Compound; Space group; Theory; Result
rhombohedral Ba3 K1 Nb1 O6; R3̄c, rhombohedral; r2SCAN; "average Bader volume of K 17.8 Å3; average Bader volume of Ba 24.6 Å3; average Bader volume of Nb 9.0 Å3; average Bader volume of O 15.1 Å3"
hexagonal As1 Cs1; P6̄2m, hexagonal; HSE06; computed band-gap energy 1.2 eV